First-principles data

glassy InGaZnO4, In atom (bonded to 5 O; 3.80 Å from the defect) at interstitial H (charge -1; as H on metal; nearest metals Zn at 1.7 Å, Ga at 1.7 Å, Ga at 3.1 Å, In at 3.4 Å and In at 3.4 Å)
functional: r2SCAN
remark: not checked against measurements; a learned potential made the glass; usually not the lowest form at this charge; includes a lasting rearrangement of the glass; without the cell's charged background, about 0.2 eV higher per unit of positive charge; with the core hole its sign may differ
initial-state In 1s binding-energy shift (relative to its element's mean in the defect-free film): 0.16 eV
initial-state In 1s binding-energy shift (relative to the same atom without the defect): -0.25 eV